Calculated properties

InGaZnO4 in the amorphous state, Ga atom (neighbours O at 1.83, 1.83, 1.87 and 1.88 Å; nearest metal Ga at 2.96 Å; 2.4 Å from the defect) at interstitial H (charge +1; as a hydroxyl; nearest metals Ga at 2.4 Å, Zn at 2.5 Å, Zn at 2.7 Å, Zn at 2.8 Å and Ga at 3.0 Å) by r²SCAN ΔSCF (remark: not checked against measurements; a learned potential made the glass; without the cell's charged background, about 0.2 eV higher per unit of positive charge) -> Ga 2p core-level binding energy shift relative to the Ga average in the defect-free film 0.50 eV